Calculated properties

[RPBE//rev-vdW-DF2] atomic O on the (111) facet of Ir precovered with 2.5 N,N′-dimethylacetamidinate ligands per square nanometre, 1.61 nm² cell, Me-amd: N,N'-dimethylacetamidinate (remark: the same calculation in rev-vdW-DF2 missed its lab check on clean surfaces; the clean surface's cell may differ in width): ΔΔE_ads vs. clean surface (positive = weaker binding) = 0.05 eV
[RPBE//rev-vdW-DF2] N2 adsorbed on Mo(110) precovered with 1.1 PhMe per nm², 1.75 nm² cell (remark: the same calculation in rev-vdW-DF2 missed its lab check on clean surfaces; the clean surface's cell may differ in width): ΔΔE_ads vs. clean surface (positive = weaker binding) = -0.07 eV
[RPBE//rev-vdW-DF2] SiH3N(CH3)2 adsorbed on Si-terminated TaSi2(10-12) precovered with 3.9 N(CH3)2 per nm², 1.53 nm² cell (remark: the same calculation in rev-vdW-DF2 missed its lab check on clean surfaces; an adsorbed state may be short-lived; it may split as it lands; it binds differently on the clean surface): ΔΔE_ads vs. clean surface (positive = weaker binding) = 0.83 eV
[r²SCAN+rVV10//rev-vdW-DF2] Ni(CH2CHCH2)2 adsorbed on Ni-terminated δ-Ni2Si(100) (axes b < a < c) precovered with 8.6 SiCl per nm², 1.05 nm² cell (remark: the same calculation in rev-vdW-DF2 missed its lab check on clean surfaces; the layer has a lower arrangement that the search missed; the clean surface was searched harder than the layer; it binds differently on the clean surface): ΔΔE_ads vs. clean surface (positive = weaker binding) = 2.83 eV
[optB88-vdW//rev-vdW-DF2] Rh(MeCp)(chd) adsorbed on Rh(211) precovered with 7.9 O per nm², 1.78 nm² cell, chd: 1,3-cyclohexadiene (remark: the same calculation in rev-vdW-DF2 missed its lab check on clean surfaces; the layer rearranges into a higher form than its reference, and a lower one may exist; an adsorbate's ring lies on the surface, and has nearly left its metal; it binds differently on the clean surface): ΔΔE_ads vs. clean surface (positive = weaker binding) = 1.85 eV
[optB88-vdW//rev-vdW-DF2] Ru(acac)2(CO)2 adsorbed on Ru(10-15) precovered with 5.9 Si per nm², 1.69 nm² cell, acac: acetylacetonate (remark: the same calculation in rev-vdW-DF2 missed its lab check on clean surfaces; an adsorbed state may be short-lived; the clean surface was searched harder than the layer): ΔΔE_ads vs. clean surface (positive = weaker binding) = 1.57 eV
[optB88-vdW//rev-vdW-DF2] Si2Cl6 on CO-covered, Si-terminated Mo3Si(110) (CO coverage 3.0 nm⁻²), 1.35 nm² surface supercell (remark: the same calculation in rev-vdW-DF2 missed its lab check on clean surfaces; it binds differently on the clean surface): ΔΔE_ads vs. clean surface (positive = weaker binding) = -0.11 eV
[optB88-vdW//rev-vdW-DF2] CoCl adsorbed on Al/Co-terminated CoAl(110) precovered with 17.6 Co per nm², 0.91 nm² cell (remark: the same calculation in rev-vdW-DF2 missed its lab check on clean surfaces; an adsorbed state may be short-lived; the program warned about an electronic state): ΔΔE_ads vs. clean surface (positive = weaker binding) = -0.28 eV
[r²SCAN+rVV10//rev-vdW-DF2] SiH3SiHSiH3 adsorbed on Si-terminated CoSi2(111) precovered with 1.8 PF3 per nm², 1.12 nm² cell (remark: the same calculation in rev-vdW-DF2 missed its lab check on clean surfaces; an adsorbed state may be short-lived; a bond is so stretched that an adsorbate may be little more than its pieces): ΔΔE_ads vs. clean surface (positive = weaker binding) = 0.68 eV
[optB88-vdW//rev-vdW-DF2] RhF6* on Si-terminated RhSi(011) (MnP prototype, b < a < c) at a preadsorbed I coverage of 7.6 nm⁻², 1.58 nm² surface supercell (remark: the same calculation in rev-vdW-DF2 missed its lab check on clean surfaces; the layer rearranges into a higher form than its reference, and a lower one may exist; it may split as it lands): ΔΔE_ads vs. clean surface (positive = weaker binding) = 1.96 eV
[RPBE//rev-vdW-DF2] MoH2Cp2 adsorbed on Si-terminated tetragonal MoSi2(112) precovered with 4.8 I per nm², 1.65 nm² surface supercell (remark: the same calculation in rev-vdW-DF2 missed its lab check on clean surfaces; the surface itself rearranges; the layer rearranges into a higher form than its reference, and a lower one may exist; an adsorbed state may be short-lived): ΔΔE_ads vs. clean surface (positive = weaker binding) = 1.94 eV
[optB88-vdW//rev-vdW-DF2] atomic Cl adsorbed on Co/Si-terminated CoSi(100) precovered with 3.2 Me-amd per nm², 1.56 nm² cell, Me-amd: N,N'-dimethylacetamidinate (remark: the same calculation in rev-vdW-DF2 missed its lab check on clean surfaces; the layer rearranges into a lower form than its reference; the clean surface's cell may differ in width): ΔΔE_ads vs. clean surface (positive = weaker binding) = -0.25 eV